First-principles data

compound & symmetry & system & method & remark & result \\
\hline
GeSi2 & P2/m & neutral Si vacancy (next to 2 Ge and 2 Si), 48-atom cell & hybrid DFT (HSE06) & doubtful: the moment doesn't fit the electron count, so bands are partly filled on this k-mesh & calculated HOMO-LUMO gap 0.000 eV; net magnetic moment of the simulation cell (spin only) 0.750 Bohr magnetons; maximum local spin moment 0.204 Bohr magnetons \\
trigonal As4 Au2 Ba3 Zn2 & P-3m1 & substitutional cadmium on the gold site, 1 in every 6 substituted & r2SCAN0 & - & calculated HOMO-LUMO gap 0.000 eV \\
sulphotsumoite (Bi$_3$Te$_2$S) & - & substitutional selenium on the tellurium site (6-fold site), Se doping level: 6.25% & HSE06+D3(BJ) & - & calculated HOMO-LUMO gap 0.039 eV \\
Ga6AlN7 & R3m & Si substituting for N (site 1 of 7), 14.3% Si & SCAN & - & calculated HOMO-LUMO gap 0.000 eV \\